DFT results

We ran rev-vdW-DF2//r2SCAN+rVV10 on the etch step (*Ge)2(*GeH)GeI + I(g) → (*Ge)(*GeH)GeI2 + *Ge• (I• breaking the Ge-Ge back bond) on dimer-reconstructed Ge(100)-(2×1) surface with each dimer atom capped by one H (periodic surface cell, 1.28 nm² in area) (remark: not checked against measurements; without the halogen atom's spin-orbit coupling) and found that its adsorption energy of the unreacted molecule (negative = exothermic) is -0.69 eV.

We ran r2SCAN+rVV10 on the reaction Ge-O-H* + SiH3(NiPr2) → Ge-O-SiH3* + HNiPr2 (next cycle's ligand exchange; following O-H* + GeCl4 → O-GeCl3* + HCl and then O-GeCl3* + H2O → O-GeCl2(OH)* + HCl and then O-GeCl2(OH)* + H2O → O-GeCl(OH)2* + HCl and then O-GeCl(OH)2* + H2O → O-Ge(OH)3* + HCl; the grafted Ge is bonded to one O of the surface) on α-cristobalite SiO2(101) with 4.9 single silanols per nm² (1.63 nm² cell) (remark: not checked against measurements) and found that its energy of adsorption of the unreacted species (exothermic taken as negative) is -0.93 eV, its final-state energy with the by-product desorbed, referenced to the isolated reactants is -0.48 eV, its reaction energy from separated reactants to separated products at the most favorable site found is -0.74 eV, its reaction energy ΔE$_{r}$ before product desorption, referenced to the separated reactants is -1.15 eV and its desorption energy E$_{des}$ of the gaseous product is 0.67 eV.

When the reaction CH3(g) + H* → CH4(g) (abstraction by a radical) at a surface Ge atom next to Si on (2×1) phase of H-capped Si(001) (simulation box cross-sectional area: 2.36 nm2) is calculated with rev-vdW-DF2//r2SCAN+rVV10 (remark: not checked against measurements), the energy of adsorption of the unreacted species (exothermic taken as negative) is -0.14 eV, the final-state energy with the by-product desorbed, referenced to the isolated reactants is -1.62 eV, the reaction energy ΔE$_{r}$ before product desorption, referenced to the separated reactants is -1.76 eV and the desorption energy E$_{des}$ of the gaseous product is 0.14 eV.

When the reaction Si-H* + AlMe3 → Si-AlMe2* + CH4 (ligand exchange on a hydrogen-ended surface) on Si(110) with each surface Si atom capped by one hydrogen atom (simulation box cross-sectional area: 1.25 nm2) is calculated with r2SCAN+rVV10 (remark: not checked against measurements), the energy of adsorption of the unreacted species (exothermic taken as negative) is -0.46 eV, the final-state energy with the by-product desorbed, referenced to the isolated reactants is -0.64 eV, the reaction energy ΔE$_{r}$ before product desorption, referenced to the separated reactants is -0.81 eV and the desorption energy E$_{des}$ of the gaseous product is 0.16 eV.

We ran r2SCAN+rVV10 on the etch step SOCl2(g) → Cl (on 2 Hf) + SOCl (on 2 Hf and 1 O), with the surface's Hf-O parted (SOCl2 breaking its S-Cl bond) on bare monoclinic HfO2(001) (1.06 nm² cell) (remark: not checked against measurements; the surface is metastable, as it has a lower form) and found that its adsorption energy of the unreacted molecule (negative = exothermic) is -1.48 eV and its reaction energy referenced to the separated reactants is -3.38 eV.

We ran rev-vdW-DF2//r2SCAN+rVV10 on the reaction CoCp(CO)2 → Co(C5H5)(CO)* + CO (neutral ligand's displacement) on hydroxylated α-Al2O3(0001), with 15.3 bridging OH per nm² (1.37 nm² cell) (remark: not checked against measurements) and found that its precursor-state adsorption energy before reaction (negative = bound) is -0.70 eV, its energy change on going from the separated reactants to the separated products is 1.16 eV, its energy of the adsorbed products relative to the separated reactants, before desorption is 0.97 eV and its E$_{des}$ of the gaseous product is 0.18 eV.

We ran HSE06-D3(BJ)//r2SCAN+rVV10 on the reaction N-H* + B(OEt)3 → N-B(OEt)2* + EtOH (first ligand exchange) on β-Si$_{3}$N$_{4}$(0001) with respective NH$_{2}$ and NH surface densities of 6.0 and 6.0 nm⁻² (simulation box cross-sectional area: 1.50 nm2) (remark: not checked against measurements) and found that its energy of adsorption of the unreacted species (exothermic taken as negative) is -0.78 eV, its final-state energy with the by-product desorbed, referenced to the isolated reactants is -0.01 eV, its reaction energy from separated reactants to separated products at the most favorable site found is -0.12 eV, its reaction energy ΔE$_{r}$ before product desorption, referenced to the separated reactants is -0.45 eV and its desorption energy E$_{des}$ of the gaseous product is 0.44 eV.